First-principles data

* FeCo4Ni4 (#139), (001) face, 6.9 Å film: PET-OMat-S (machine-learned potential) surface energy σ 2.50 J/m2